With rev-vdW-DF2, we obtain for Al(N(CH3)2)3 adsorbed on Al/Ni-terminated NiAl(110) precovered with 8.5 CO per nm² (1.64 nm² surface supercell) a longest Al-N bond length within the adsorbate of 1.80 Å and a C-N bond length within the adsorbate of 1.45 Å.